DFT results

PSG with a 1:8 P:Si atomic ratio (modeled as Si32P4O74), reaction Si-O + HBr → Si-Br + H-O of one molecule with one Si-O bond, reacted configuration for one typical 1.61 Å bond, starting first shell of attacked Si: 4 O, of departing O: 2 Si, starting angle at O 162° by r²SCAN+rVV10 (remark: the glass is a bond-switching model; the attacked bond doesn't fully break) -> q_Bader(attacked Si) 3.17 e, Bader charge of the leaving oxygen -1.53 e, net atomic charge of the molecule's Br from Bader analysis -0.68 e, QTAIM charge of the transferred H atom 0.69 e
amorphous In2O3, O atom (bonded to 3 In; 2.80 Å from the defect) at interstitial H (charge +1; as a hydroxyl; nearest metals In at 2.6 Å, In at 2.8 Å, In at 2.9 Å, In at 3.2 Å and In at 3.3 Å) by HSE06 on r²SCAN geometries (remark: such values missed their lab check; a learned potential made the glass) -> ¹⁷O quadrupole coupling C_Q (eQV_zz/h) 5.81 MHz